Simulation summary

Within EAM (force field), cubic WAu3 (Fm-3m) is found to have a volume of 17 Å³/atom. Within HSE06, a rhombohedral CdGa4Sb4S(11-20) slab (R3m) (4.3-Å-thick slab) is found to have an E_surf of 0.4 J/m^2. A neutral Mo-on-Se antisite (site 4 of 4) in Mo4SSe4Te3 (Cm) (24-atom cell) was studied in r²SCAN, where its net spin magnetisation per cell equals 2 μB and its maximum spin magnetic moment on a single atom equals 1.879 μB. Tin substituting for silicon in CrB-type YSi (Cmcm) (site fraction 1/16) was studied in mBEEF, where its mean density of states in a window of roughly ±0.4 eV centred on EF equals 0.492 states/eV per atom. RbTbS2 (R-3m) was studied in PBEsol, where its maximum spin magnetic moment on a single atom equals 5.864 μB. Within PBEsol, cobalt substituting for ruthenium (site 1 of 2) in orthorhombic Ca2Ru2O7 (Imma) (site fraction 1/8) is found to have a substitutional energy of 0.9 eV. Chlorine substituting for fluorine in trigonal LiSrCuF6 (P312) (site fraction 1/18) was studied in r²SCAN+rVV10, where its net spin magnetisation per cell equals 6 μB and its maximum spin magnetic moment on a single atom equals 1.240 μB. Ti substituting for Sc (8-fold site) in Sc4PtZn2Ga (R-3m) (1 in 16) was studied in PET-OMat-S (machine-learned potential), where its substitutional energy equals 0.7 eV. a tetragonal CaY2Cu(110) slab (P4/mmm) (4.9-Å-thick slab) was studied in HSEsol+SOC, where its calculated bandgap energy equals 0.0 eV. a rhombohedral Ca4Pt3Ag(10-10) slab (R-3m) (4.3-Å-thick slab) was studied in HSE06, where its calculated bandgap energy equals 0.0 eV. Within PBEsol, a rhombohedral Ba2Pd6GaAs(11-20) slab (R-3m) (9.9-Å-thick slab) is found to have an E_surf of 1.0 J/m^2. Within PBEsol, Nb substituting for Sc in Sc2Mn2CSi2 (I4/mmm) (1 in 10) is found to have a substitutional energy of 0.4 eV. Within r²SCAN, an orthorhombic SrZnOTe(100) slab (Cmc21) (4.2-Å-thick slab) is found to have an E_surf of 0.5 J/m^2. Within r²SCAN, tungsten substituting for molybdenum in cubic MoCoGa (F-43m) (site fraction 1/8) is found to have a cell parameter a of 5.582 Å, an average distance from the dopant site to its 4 nearest neighbors of 2.417 Å and a change in average atomic volume of 0.036 %. orthorhombic Lu2Rh5B4 (Fmmm) was studied in HSE06, where its calculated bandgap energy equals 0.0 eV. Arsenic substituting for selenium (site 1 of 5) in a sheet of Ga8Te3Se5 (doped with 20% arsenic) was studied in LDA+SOC (remark: doubtful), where its workfunction equals 5.4 eV. Within r²SCAN, a tetragonal CaMg5La4(110) slab (P4/mmm) (11.1-Å-thick slab) is found to have a workfunction of 3.1 eV. Within r²SCAN, a tetragonal Y5Ir4Ni(110) slab (P4/mmm) (7.1-Å-thick slab) is found to have a workfunction of 3.7 eV. TiMo2NbTe3Se5 (Pm) was studied in optB88-vdW, where its mean density of states in a window of roughly ±0.4 eV centred on EF equals 0.664 states/eV per atom. A substitutional platinum atom in hcp Al (P63/mmc) (site fraction 1/36) was studied in HSE06 (remark: doubtful), where its mean density of states in a window of roughly ±0.4 eV centred on EF equals 0.326 states/eV per atom. Within PBEsol, hexagonal AgGa3Al (P63mc) is found to have a calculated bandgap energy of 0.0 eV. As substituting for Ti in TiSi2 (P3212) (1 in 9) was studied in PET-OMat-S (machine-learned potential), where its substitutional energy equals 3.9 eV. tetragonal Fe4CoPt3 (I4/mmm) was studied in PBEsol, where its elastic stiffness coefficient c13 equals 179.6 GPa, its elastic stiffness coefficient c33 equals 319.7 GPa, its elastic stiffness coefficient c44 equals 128.9 GPa, its maximum spin magnetic moment on a single atom equals 2.804 μB, its Poisson's ratio νH in the Hill approximation equals 0.306 and its isotropic aggregate VP equals 5.031 km/s. tetragonal Sc2O (I41/amd) was studied in HSE06, where its calculated bandgap energy equals 0.0 eV. a tetragonal FePt5(110) slab (P4/mmm) (7.7-Å-thick slab) was studied in SCAN+rVV10, where its workfunction equals 5.6 eV. Within MACE-MPA-0 (machine-learned potential), a neutral ruthenium-on-aluminum antisite defect (8-fold site) in tetragonal Ru3CoNi2Al6 (I4/mmm) (relative to the pure elements, supercell of 24 atoms) is found to have a formation energy of 2.8 eV. A neutral vacancy on the tantalum sublattice in tetragonal TaMoIr2 (P4/mmm) (relative to the pure elements, supercell of 32 atoms) was studied in LDA (remark: doubtful: it includes the strain energy of another functional's geometry), where its formation energy equals 4.8 eV. Within PBEsol, a tetragonal Ni2AuCu(110) slab (P4mm) (7.7-Å-thick slab) is found to have an E_surf of 1.9 J/m^2. trigonal SbTe (P-3m1) was studied in MS-B86bl, where its calculated energy gap between occupied and unoccupied states equals 0.000 eV. Within HISS+SOC, a tetragonal Ba3Lu2O6(101) slab (I4/mmm) (4.2-Å-thick slab) is found to have a calculated bandgap energy of 4.1 eV. Within r²SCAN, Ba6Hf3ZrO14 (Amm2) is found to have an average distance d_avg from Zr to the 6 nearest atoms of 2.103 Å. An atomically thin sheet of monoclinic W3MoS7Se (Pm) (layer number N = 1) was studied in LDA, where its calculated bandgap energy equals 1.7 eV.